HISS gives an ultrathin sheet of HfZrS₂Se₂ (space group P2₁/m, monoclinic) (1 monolayer) an EA of 5.0 eV.
PBEsol gives a (100)-oriented KHSe₃ surface (space group P1̄, triclinic) (d_slab = 18.9 Å) an EA of 3.9 eV.
r2SCAN gives a (112̄0)-oriented Cd₃HgZnS₅ surface (space group R3m, rhombohedral) (d_slab = 4.1 Å) an EA of 3.8 eV.
mBEEF predicts that a (001)-oriented monazite-type SrSeO₄ surface (d_slab = 3.5 Å) has an EA of 2.9 eV.
r2SCAN gives a (010)-oriented Ga₂AlB₂P₅ surface (space group Cm, monoclinic) (d_slab = 7.1 Å) an EA of 4.4 eV.
TASK gives a (112̄0)-oriented slab of ZnAlPS (slab thickness of about 13 Å, indexed in the ordered cell, P atoms nearest the surface replaced with As) an EA of 3.5 eV.
r2SCAN+D3(BJ)-ATM gives a (100)-oriented BaMgBiF surface (space group P4/nmm, tetragonal) (d_slab = 11.6 Å) an EA of 2.4 eV.
HSEsol predicts that a (100)-oriented RbSrSb surface (space group P4/nmm, tetragonal) (d_slab = 8.4 Å) has an EA of 2.5 eV.
rev-vdW-DF2 predicts that a sheet of Ag2BrI (space group P63mc) (2 layers) (remark: doubtful) has an EA of 5.1 eV.
PBEsol gives a (010)-oriented Cs₂Se surface (space group Fdd2, orthorhombic) (d_slab = 9.6 Å) an EA of 1.0 eV.
HSE06 gives a (100)-oriented inverse perovskite Sr₃GeO surface (space group Pnma, orthorhombic) (d_slab = 10.6 Å) an EA of 1.6 eV.
HSE06+D3 predicts that an ultrathin sheet of LuInI₆ (space group C2, monoclinic) (2-layer) has an EA of 4.4 eV.
HSE06 gives a (10-10) film of Rb2O (about 14 Å thick, with Na for the outermost Rb) an EA of 2.3 eV.
BEEF-vdW gives the (11-20) surface of TlAsTe2 (space group R3m) (8.3 Å film) an EA of 3.9 eV.
GAM gives an ultrathin sheet of VPt₃S₃Se₅ (space group Cm, monoclinic) (1 monolayer) (remark: doubtful) an EA of 5.0 eV.
EV93 predicts that a (100)-oriented MgHg₂Se₃ surface (space group Imm2, orthorhombic) (d_slab = 10.8 Å) has an EA of 4.0 eV.
HSE06 predicts that a (100)-oriented CsK₂OsO₄ surface (space group I4̄m2, tetragonal) (d_slab = 16.0 Å) has an EA of 3.2 eV.
HSE12s gives a (112̄0)-oriented KBiSSe surface (space group R3m, rhombohedral) (d_slab = 8.3 Å) an EA of 2.3 eV.
HSE06 gives a neutral sulfur-site vacancy (next to 2 Mn and 1 Ti) in a sheet of TiMn₂S₆ (27-atom supercell) (remark: doubtful: the run may have ended in a false, metastable or unconverged electronic or spin state) an EA of 5.3 eV.
PBEsol gives a (112̄0)-oriented BaRhO₆I surface (space group P312, trigonal) (d_slab = 10.5 Å) an EA of 4.7 eV.
PBEsol+D3 predicts that a (001)-oriented Ca₅Se₄Te surface (space group I4/m, tetragonal) (d_slab = 11.9 Å) has an EA of 2.4 eV.
r2SCAN gives a (11-20) film of FrLuSe2 (about 8 Å thick (on the ordered crystal's own axes), with Cs for the outermost Fr) an EA of 1.8 eV.
PBEsol predicts that a (110)-oriented GaVO₄ surface (space group Cmcm, orthorhombic) (d_slab = 13.8 Å) has an EA of 3.9 eV.
r2SCAN gives a (010)-oriented Ge₂Si₅C surface (space group Cm, monoclinic) (d_slab = 3.7 Å) an EA of 4.6 eV.